DFT results

We ran rev-vdW-DF2 on cyclo[CCCHCHCH] adsorbed on Mo/Si-terminated tetragonal MoSi2(110) (remark: this method missed its lab check) and found that its formation energy ΔE_f with respect to gaseous CH₄ and H₂ is 4.70 eV.